Simulation summary

With DFT-PBE, we obtain for a neutral P vacancy in AlGa3P4 in P-43m (32-atom cell, from the pure elements) (remark: doubtful: it includes the strain energy of another functional's geometry) an E_form of 3.33 eV. With r2SCAN+D3(BJ), we obtain for a two-dimensional structure of ZrTiSe₃Te in Pm, no. 6 (1 layer) (remark: doubtful: differences from other cells or methods may come from unequal k-meshes, smearings or other settings) an electronic density of states near the Fermi level (within about 0.2 eV) of 0.159 states/eV per atom. As measured, NaInS2 (R-3m) has a band gap of 2.3 eV. Calculations on NaInS2 in R-3m with HSE06@PBE yield a computed widest band gap in the vicinity of the Fermi level of 2.779 eV and a computed energy gap between occupied and unoccupied states of 2.779 eV. Calculations on Sc₂SnGeSb₂Te₈ in C222, no. 21 with DFT-PBE yield a cell volume per atom of 32.4 A^3/atom. Calculations on a slab cut parallel to the (112̄0) plane of InGaN₂ (about 8 Å thick (on the ordered crystal's own axes), with As for the outermost In) with PBE0@PBE yield a computed minimum direct energy gap of 2.753 eV. Calculations on a (112̄0) slab of Al₃P₂As in P3m1, no. 156 (7.8 Å film) with DFT-PBE yield a computed E_g of 1.25 eV. With DFT-PBE, we obtain for N substituting for O in RuO2 in P42/mnm (1 in 16) an electronic density of states near the Fermi level (within about 0.4 eV) of 0.633 states/eV per atom. Calculations on a substitutional boron impurity at the carbon site in NbSiC₂ in P4̄m2, no. 115 (1 in 16) with optB88-vdW (remark: doubtful) yield an electronic density of states near the Fermi level (within about 0.4 eV) of 0.527 states/eV per atom.